DFT results

- TaN (space group P-62m), (10-10) surface, 12.0 Å film: DFT-PBEsol average nearest-neighbour interatomic distance 2.075 angstrom, z_max − z_min of the slab's atomic positions 10.12 angstrom, shortest interatomic contact 2.039 angstrom
- ordered Mg0.25Cd0.75, (111) surface slab, ca. 10 Å thick, outermost cadmium exchanged for zinc: DFT-PBE average nearest-neighbour interatomic distance 2.959 angstrom, geometric thickness (center to center of the outermost atoms) 7.747 angstrom, nearest-neighbour distance from a substitution site to the rest of the slab 3.000 angstrom
- lithium iron dioxide (LiFeO2) (space group R-3m, no. 166), (11-20) face, d_slab = 8.4 Å: DFT-PBEsol average nearest-neighbour interatomic distance 1.909 angstrom, z_max − z_min of the slab's atomic positions 6.905 angstrom, shortest interatomic contact 1.859 angstrom
- zinc blende gallium bismide(110), d_slab = 4.5 Å: DFT-PBEsol average nearest-neighbour interatomic distance 2.705 angstrom, z_max − z_min of the slab's atomic positions 2.869 angstrom, shortest interatomic contact 2.705 angstrom
- GeBiTe2(11-20) (space group R-3m, no. 166), d_slab = 8.3 Å: DFT-PBEsol average nearest-neighbour interatomic distance 2.823 angstrom, z_max − z_min of the slab's atomic positions 6.383 angstrom, shortest interatomic contact 2.722 angstrom
- EuGe2-type calcium disilicide(11-20), d_slab = 11.6 Å: DFT-PBEsol average nearest-neighbour interatomic distance 2.597 angstrom, z_max − z_min of the slab's atomic positions 10.11 angstrom, shortest interatomic contact 2.349 angstrom
- ZrCuSn2(100) (space group P4/nmm, no. 129), d_slab = 8.3 Å: DFT-PBEsol average nearest-neighbour interatomic distance 2.744 angstrom, z_max − z_min of the slab's atomic positions 6.704 angstrom, shortest interatomic contact 2.572 angstrom
- Fe3Co2Ni (space group Cmmm), (010) surface, 11.7 Å film: DFT-PBE average nearest-neighbour interatomic distance 2.431 angstrom, z_max − z_min of the slab's atomic positions 9.898 angstrom, shortest interatomic contact 2.360 angstrom
- B27 titanium monosilicide(100), d_slab = 6.5 Å: DFT-PBEsol average nearest-neighbour interatomic distance 2.431 angstrom, z_max − z_min of the slab's atomic positions 4.811 angstrom, shortest interatomic contact 2.368 angstrom
- ScSbSeTe2 (space group R3m), sheet, 1 layer: PBE+D3(BJ) average nearest-neighbour interatomic distance 2.883 angstrom, geometric thickness (center to center of the outermost atoms) 6.891 angstrom, cell length a 4.071 angstrom
- PbGeCSi(11-20) (space group P3m1, no. 156), d_slab = 5.7 Å: DFT-PBEsol average nearest-neighbour interatomic distance 2.073 angstrom, z_max − z_min of the slab's atomic positions 4.678 angstrom, shortest interatomic contact 1.770 angstrom
- NbFeSb (space group F-43m), (110) surface, 4.2 Å film: DFT-PBE (remark: doubtful) average nearest-neighbour interatomic distance 2.354 angstrom, z_max − z_min of the slab's atomic positions 2.624 angstrom, shortest interatomic contact 2.226 angstrom